Relaxed structures from a DFT study of the recoil ejection of H from the surface of hydroxylated MgO(111), with 13.1 bridging OH per nm²

They can include metastable forms, forms that only their symmetry keeps from distorting, and reference structures, such as a clean host or a free molecule. Many lattices were held, and may come from another functional. Learned potentials proposed many of the starting structures, and made any amorphous part.

A slab (24 H, 36 Mg and 48 O atoms), relaxed in r2SCAN with the first 36 atoms held:
108
Lattice="10.2758 0 0 -5.1379 8.8991 0 0 0 22.9" pbc="T T F"
H 0.854 1.482 2
H 5.992 1.482 2
H 3.423 2.966 2
H 8.561 2.966 2
H 0.854 4.449 2
H 5.992 4.449 2
H -1.714 5.932 2
H 3.423 5.932 2
H 0.854 7.415 2
H 5.992 7.415 2
H -1.714 8.898 2
H 3.423 8.898 2
O 0.855 1.48 2.954
O 5.993 1.48 2.954
O 3.424 2.963 2.954
O 8.562 2.963 2.954
O 0.855 4.446 2.954
O 5.993 4.446 2.954
O -1.714 5.929 2.954
O 3.424 5.929 2.954
O 0.855 7.412 2.954
O 5.993 7.412 2.954
O -1.714 8.896 2.954
O 3.424 8.896 2.954
Mg 2.567 1.48 4.017
Mg 7.705 1.48 4.017
Mg -0.002 2.963 4.017
Mg 5.136 2.963 4.017
Mg 2.567 4.446 4.017
Mg 7.705 4.446 4.017
Mg -0.001 5.93 4.017
Mg 5.136 5.93 4.017
Mg -2.57 7.413 4.017
Mg 2.567 7.413 4.017
Mg -0.002 8.896 4.017
Mg 5.136 8.896 4.017
O 4.28 1.48 5.235
O 9.418 1.48 5.235
O 1.711 2.963 5.235
O 6.849 2.963 5.235
O -0.858 4.446 5.235
O 4.28 4.446 5.235
O 1.711 5.93 5.235
O 6.849 5.93 5.235
O -0.858 7.413 5.234
O 4.28 7.413 5.235
O -3.427 8.896 5.235
O 1.711 8.896 5.235
Mg 0.854 1.48 6.448
Mg 5.993 1.48 6.447
Mg 3.424 2.963 6.448
Mg 8.562 2.963 6.447
Mg 0.855 4.446 6.448
Mg 5.993 4.446 6.447
Mg -1.714 5.93 6.447
Mg 3.424 5.929 6.448
Mg 0.855 7.412 6.448
Mg 5.993 7.413 6.448
Mg -1.714 8.896 6.447
Mg 3.423 8.895 6.448
O 2.567 1.48 7.66
O 7.705 1.48 7.66
O -0.002 2.963 7.661
O 5.136 2.963 7.66
O 2.567 4.446 7.661
O 7.705 4.446 7.66
O -0.002 5.93 7.66
O 5.137 5.929 7.66
O -2.57 7.413 7.66
O 2.567 7.412 7.661
O -0.001 8.896 7.659
O 5.136 8.896 7.661
Mg 4.28 1.48 8.876
Mg 9.417 1.48 8.878
Mg 1.711 2.963 8.879
Mg 6.849 2.963 8.877
Mg -0.858 4.446 8.878
Mg 4.281 4.446 8.878
Mg 1.711 5.93 8.879
Mg 6.849 5.93 8.878
Mg -0.858 7.413 8.877
Mg 4.28 7.413 8.879
Mg -3.426 8.896 8.878
Mg 1.711 8.896 8.877
O 0.855 1.48 9.94
O 5.993 1.48 9.939
O 3.425 2.962 9.939
O 8.561 2.963 9.939
O 0.854 4.447 9.939
O 5.993 4.446 9.939
O -1.714 5.93 9.939
O 3.425 5.929 9.94
O 0.855 7.414 9.939
O 5.994 7.412 9.939
O -1.714 8.896 9.939
O 3.422 8.896 9.939
H 3.427 0.001 10.896
H 0.85 1.477 10.897
H 5.988 1.48 10.897
H 3.428 2.957 10.897
H 8.555 2.962 10.896
H 0.852 4.449 10.897
H 5.991 4.442 10.897
H -1.719 5.933 10.896
H 3.428 5.926 10.897
H -4.28 7.413 10.897
H 0.852 7.419 10.896
H 3.412 8.896 10.897
